Computed values

Task: estimate the r2SCAN meta-GGA result for monoclinic Pd4Au5Ga in C2/m.
Answer: mean Bader basin volume (Pd) 15.5 Å³, mean Bader basin volume (Au) 17.6 Å³ and mean Bader basin volume (Ga) 11.8 Å³